crystal; space group; system; method; remark; result
bare monoclinic HfO2(-111); -; one impact of a neutral 25 eV Ne atom, incident along the normal, aimed at a point 0.1 Å from the highest Hf atom, on a line that passes 1.69 Å from O at the top and 0.10 Å from Hf 0.9 Å below the top, slab at 0 K, depths below the host's highest atom, negative above it; r2SCAN molecular dynamics; one trajectory, not a mean; "distance from the projectile to the nearest atom at 27.3 fs 2.15 angstrom; distance from the projectile to the nearest atom at 32.5 fs 2.82 angstrom; distance from the projectile to the nearest atom at 37.7 fs 3.27 angstrom"
indium gallium zinc oxide InGaZnO4; P2/m; H–vacancy complex (H_i–Va_Zn), with its cations ordered, net spin 1 μB at charge 0 and 0 μB at charge -1; HISS + one-dimensional multiphonon theory with HSE06 coupling; "one charge is never the lowest (negative U); other routes probably dominate; near or past the s-wave limit, so it only shows fast capture; such values missed their lab check badly, and real capture can be far faster"; σ_p(T = 300 K) for direct multiphonon capture of a hole at a defect of charge -1 1.5e-13 cm²